Calculated properties

With GGA-PBEsol, we obtain for Au₃V [R-3m, rhombohedral] a net spin moment of 0.85 μB/atom.

Calculations on MoMn₃ [Immm, orthorhombic] (-2.4% biaxial strain in the (001) plane, other dimensions held) with GGA-PBEsol yield a net spin moment of 0.72 μB/atom.